First-principles data

[r2SCAN] Ag₃RbTe₂ (P3̄m1), -0.8% biaxial strain in the (0001) plane: strain normal to the (0001) plane = 1.245 %
[r2SCAN] B₂Ba₃O₁₂Ti₃ (P6̄2m), +1.6% biaxial strain in the (0001) plane: strain normal to the (0001) plane = -1.242 %
[r2SCAN] HfN₃TiV (P3m1), +0.8% biaxial strain in the (0001) plane: strain normal to the (0001) plane = -0.703 %
[r2SCAN] Cd₂Hg₃Te₅ (R3m), -1% biaxial strain in the (0001) plane: strain normal to the (0001) plane = 0.808 %
[PBEsol] AlBAs2 (R3m), +1% biaxial strain in the (0001) plane: strain normal to the (0001) plane = -0.388 %
[r2SCAN] Cs4ZnP2 (R-3m), -0.8% biaxial strain in the (0001) plane: strain normal to the (0001) plane = 0.332 %
[r2SCAN] Ga2O3 (R3m), -1% biaxial strain in the (0001) plane: strain normal to the (0001) plane = 0.627 %
[r2SCAN] GeSi₂Sn₂ (R3̄m), +0.8% biaxial strain in the (0001) plane: strain normal to the (0001) plane = -0.350 %